r²SCAN gives a Ga atom (bonded to 4 O; 2.46 Å from the defect) at interstitial H (charge +1; as a hydroxyl; nearest metals Zn at 2.2 Å, Ga at 2.5 Å, Zn at 2.5 Å, Zn at 2.9 Å and Ga at 3.0 Å) in amorphous Ga-Zn oxide (Ga:Zn = 1:2) (remark: such values missed their lab check; a learned potential made the glass; the sign means little, as η is near 1) a NQCC C_Q for Ga-71 of -15.0 MHz and an electric field gradient asymmetry parameter of 0.94. LAK on r²SCAN geometries predicts that a Ga atom (bonded to 4 O; 3.52 Å from the defect) at an O vacancy holding two H (charge +2; as one H on metal and a hydroxyl; the missing O was bonded to 2 In and 2 Ga; nearest metals Ga at 1.8 Å, In at 2.4 Å, Ga at 2.4 Å, In at 2.4 Å and Ga at 3.4 Å) in amorphous In-Ga mixed oxide with a molar In-to-Ga ratio of 3:1 (remark: such values missed their lab check; a learned potential made the glass) has a NQCC C_Q for Ga-71 of 21.8 MHz. LAK on r²SCAN geometries predicts that a Ga atom (bonded to 4 O at 1.83 to 1.87 Å) in amorphous Ga-Zn mixed oxide with a molar Ga-to-Zn ratio of 1:5 (non-defective cell, melt-quench realization 5) (remark: such values missed their lab check; a learned potential made the glass) has a NQCC C_Q for Ga-71 of -9.5 MHz. r²SCAN predicts that a Ga atom (bonded to 4 O; 3.54 Å from the defect) at interstitial H (charge +1; as a hydroxyl; nearest metals Ga at 2.4 Å, Zn at 2.4 Å, Ga at 3.0 Å, Zn at 3.1 Å and Zn at 3.5 Å) in amorphous Ga-Zn mixed oxide with a molar Ga-to-Zn ratio of 1:1 (remark: such values missed their lab check; a learned potential made the glass) has a NQCC C_Q for Ga-71 of 21.0 MHz and an electric field gradient asymmetry parameter of 0.34. HSE06 on r²SCAN geometries predicts that a Ga atom (bonded to 4 O; 2.72 Å from the defect) at an O vacancy (charge +2; the missing O was bonded to 3 Ga; nearest metals Ga at 1.6 Å, Ga at 2.5 Å, Ga at 2.7 Å, Ga at 3.2 Å and Ga at 3.3 Å) in Ga₂O₃ in the amorphous phase (remark: such values missed their lab check; a learned potential made the glass) has a NQCC C_Q for Ga-71 of 7.6 MHz. LAK on r²SCAN geometries predicts that a Ga atom (bonded to 5 O; 3.75 Å from the defect) at an O vacancy holding one H (charge -1; as H on metal; the missing O was bonded to 2 In and 1 Ga; nearest metals Ga at 1.9 Å, In at 2.3 Å, In at 2.3 Å, In at 3.3 Å and In at 3.5 Å) in a-InGaZnO (In:Ga:Zn = 3:2:1) (remark: such values missed their lab check; a learned potential made the glass; it may ionize in a larger cell; metals trap two of the electrons, and in HSE06 such forms are almost never as stable as charge +1; the sign means little, as η is near 1) has a NQCC C_Q for Ga-71 of 15.9 MHz. r²SCAN predicts that a Ga atom (bonded to 4 O; 3.39 Å from the defect) at interstitial H (charge -1; as a hydroxyl; nearest metals Ga at 2.6 Å, Ga at 2.6 Å, Ga at 2.8 Å, Ga at 3.4 Å and Zn at 3.4 Å) in a-InGaZnO (In:Ga:Zn = 2:3:1) (remark: such values missed their lab check; a learned potential made the glass; it may ionize in a larger cell; metals trap two of the electrons, and in HSE06 such forms are almost never as stable as charge +1) has a NQCC C_Q for Ga-71 of 25.9 MHz and an electric field gradient asymmetry parameter of 0.44. LAK on r²SCAN geometries predicts that a Ga atom (bonded to 4 O at 1.82 to 1.86 Å) in amorphous In-Ga oxide (In:Ga = 1:2) (defect-free, quenched sample 5) (remark: such values missed their lab check; a learned potential made the glass) has a NQCC C_Q for Ga-71 of -15.0 MHz. r²SCAN with semicore states predicts that a Ga atom (bonded to 4 O at 1.84 to 1.89 Å) in amorphous In-Ga oxide (In:Ga = 2:1) (defect-free, quenched sample 8) (remark: such values missed their lab check; a learned potential made the glass) has a NQCC C_Q for Ga-71 of -15.6 MHz. HSE06 on r²SCAN geometries predicts that a Ga atom (bonded to 4 O; 3.17 Å from the defect) at an O vacancy holding one H (charge -1; as H on metal; the missing O was bonded to 2 Ga and 1 Zn; nearest metals Zn at 1.8 Å, Ga at 1.8 Å, Ga at 2.4 Å, Ga at 3.0 Å and Ga at 3.2 Å) in amorphous Ga-Zn oxide (Ga:Zn = 2:1) (remark: such values missed their lab check; a learned potential made the glass; it may ionize in a larger cell; metals trap two of the electrons) has a NQCC C_Q for Ga-71 of 15.9 MHz. HSE06 on r²SCAN geometries predicts that a Ga atom (bonded to 4 O; 3.47 Å from the defect) at an O vacancy holding one H (charge -1; as H on metal; the missing O was bonded to 3 Ga; nearest metals Ga at 1.4 Å, Ga at 1.9 Å, Ga at 2.0 Å, Ga at 3.2 Å and Ga at 3.5 Å) in amorphous In-Ga oxide (In:Ga = 1:5) (remark: such values missed their lab check; a learned potential made the glass; metals trap two of the electrons, and in HSE06 such forms are almost never as stable as charge +1) has a NQCC C_Q for Ga-71 of -19.8 MHz. LAK on r²SCAN geometries predicts that a Ga atom (bonded to 4 O; 3.62 Å from the defect) at interstitial H (charge -1; as H on metal; nearest metals Ga at 1.6 Å, Ga at 1.6 Å, Ga at 2.9 Å, Ga at 3.0 Å and Ga at 3.3 Å) in amorphous Ga-Zn oxide (Ga:Zn = 5:1) (remark: such values missed their lab check; a learned potential made the glass; usually not the lowest form at this charge; the sign means little, as η is near 1) has a NQCC C_Q for Ga-71 of -18.8 MHz. HSE06 on r²SCAN geometries gives a Ga atom (bonded to 5 O; 2.34 Å from the defect) at interstitial H (charge +1; as a hydroxyl; nearest metals Ga at 2.3 Å, Zn at 2.4 Å, Zn at 2.5 Å, Zn at 2.5 Å and Ga at 2.9 Å) in a-InGaZnO₄ (low density, 5.53 g/cc) (remark: such values missed their lab check; a learned potential made the glass) a NQCC C_Q for Ga-71 of 15.3 MHz. LAK on r²SCAN geometries predicts that a Ga atom (bonded to 4 O at 1.82 to 2.01 Å) in amorphous In-Ga mixed oxide with a molar In-to-Ga ratio of 1:1 (non-defective cell, melt-quench realization 7) (remark: such values missed their lab check; a learned potential made the glass) has a NQCC C_Q for Ga-71 of 24.2 MHz. LAK on r²SCAN geometries predicts that a Ga atom (bonded to 4 O; 3.40 Å from the defect) at an O vacancy holding two H (charge 0; as two H on metals; the missing O was bonded to 2 In and 1 Ga; nearest metals In at 1.8 Å, Ga at 2.0 Å, In at 2.9 Å, Zn at 3.1 Å and In at 3.3 Å) in a-InGaZnO (In:Ga:Zn = 3:1:1) (remark: such values missed their lab check; a learned potential made the glass; includes a lasting rearrangement of the glass) has a NQCC C_Q for Ga-71 of -16.9 MHz. LAK on r²SCAN geometries gives a Ga atom (bonded to 4 O; 2.73 Å from the defect) at interstitial H (charge +1; as a hydroxyl; nearest metals Ga at 2.4 Å, Zn at 2.6 Å, Ga at 2.7 Å, Ga at 3.3 Å and In at 3.4 Å) in amorphous In-Ga-Zn oxide (In:Ga:Zn = 1:2:1) (remark: such values missed their lab check; a learned potential made the glass) a NQCC C_Q for Ga-71 of 9.1 MHz. LAK on r²SCAN geometries predicts that a Ga atom (bonded to 4 O; 3.56 Å from the defect) at an O vacancy holding two H (charge 0; as two H on metals; the missing O was bonded to 1 Ga and 3 Zn; nearest metals Ga at 1.6 Å, Zn at 2.1 Å, Zn at 2.2 Å, Zn at 2.7 Å and Zn at 3.4 Å) in amorphous In-Ga-Zn oxide (In:Ga:Zn = 1:3:6) (remark: such values missed their lab check; a learned potential made the glass; the sign means little, as η is near 1) has a NQCC C_Q for Ga-71 of -14.6 MHz. r²SCAN gives a Ga atom (bonded to 4 O; 3.66 Å from the defect) at an O vacancy (charge 0; the missing O was bonded to 2 In and 2 Zn; nearest metals In at 1.8 Å, In at 1.9 Å, Zn at 2.0 Å, Zn at 2.6 Å and Ga at 3.7 Å) in a-InGaZnO (In:Ga:Zn = 5:1:6) (remark: such values missed their lab check; a learned potential made the glass) a NQCC C_Q for Ga-71 of -10.8 MHz and an electric field gradient asymmetry parameter of 0.71. HSE06 on r²SCAN geometries gives a Ga atom (bonded to 6 O; 3.46 Å from the defect) at interstitial H (charge -1; as a hydroxyl; nearest metals Ga at 2.4 Å, Ga at 2.5 Å, Ga at 2.6 Å, Ga at 3.0 Å and In at 3.1 Å) in a-InGaZnO (In:Ga:Zn = 1:4:1) (remark: such values missed their lab check; a learned potential made the glass; metals trap two of the electrons, and in HSE06 such forms are almost never as stable as charge +1) a NQCC C_Q for Ga-71 of -24.8 MHz. LAK on r²SCAN geometries gives a Ga atom (bonded to 4 O; 3.77 Å from the defect) at an O vacancy (charge +2; the missing O was bonded to 2 Ga and 1 Zn; nearest metals Ga at 2.0 Å, Zn at 2.2 Å, Ga at 2.2 Å, Ga at 2.9 Å and Ga at 2.9 Å) in amorphous In-Ga-Zn oxide (In:Ga:Zn = 1:3:2) (remark: such values missed their lab check; a learned potential made the glass) a NQCC C_Q for Ga-71 of 21.6 MHz. r²SCAN gives a Ga atom (neighbours O at 1.83, 1.87, 2.00 and 2.11 Å; H at 1.71 Å; nearest metal In at 2.87 Å; 1.71 Å from the defect) at an O vacancy holding one H (charge +1; as H on metal; the missing O was bonded to 3 In and 1 Ga; nearest metals Ga at 1.9 Å, In at 2.2 Å, In at 2.3 Å, In at 2.7 Å and Zn at 3.0 Å) in amorphous In-Ga-Zn oxide (In:Ga:Zn = 3:1:2) (remark: such values missed their lab check; a learned potential made the glass) a NQCC C_Q for Ga-71 of -20.6 MHz and an electric field gradient asymmetry parameter of 0.64. HSE06 on r²SCAN geometries gives a Ga atom (with a share of the trapped electrons; neighbours O at 1.84, 1.87 and 1.90 Å; nearest metal Zn at 2.45 Å; 2.87 Å from the defect) at an O vacancy holding one H (charge -1; as H on metal; the missing O was bonded to 2 In and 2 Zn; nearest metals In at 2.2 Å, In at 2.3 Å, Zn at 2.4 Å, Ga at 2.9 Å and Zn at 3.0 Å) in a-InGaZnO (In:Ga:Zn = 2:1:3) (remark: such values missed their lab check; a learned potential made the glass; it may ionize in a larger cell; metals trap two of the electrons, and in HSE06 such forms are almost never as stable as charge +1; the sign means little, as η is near 1) a NQCC C_Q for Ga-71 of 15.5 MHz and an electric field gradient asymmetry parameter of 0.97.